Calculations on a-Y2O3/a-SiO2 interface with a nearby oxygen vacancy (at a depth of 2.7 Å in amorphous Y2O3 from interface 1, 4-fold coordinated by Y) with HSE06 (remark: one site in one model; the glass itself may hold the carrier; this method missed its lab check) yield a vertical charge transition level above the VBM of amorphous Y2O3 (charge 0 → -1) of 5.24 eV, a lattice relaxation energy following the vertical 0 → -1 transition of 0.84 eV, a vertical charge transition level above the VBM of amorphous Y2O3 (charge -1 → 0) of 3.62 eV, a lattice relaxation energy following the vertical -1 → 0 transition of 0.78 eV and a ΔQ = (Σ mi ΔR_i²)^½ between charge states 0 and -1 of 4.4 amu^½ Å.